First-principles data

paramontroseite vanadium(IV) oxide (Pnma) was studied in r²SCAN, where its G-modulus equals 60 GPa and its Young's modulus of elasticity equals 147 GPa.

CrRu4Ga2Al (I4mm) was studied in r²SCAN, where its bulk modulus equals 216 GPa.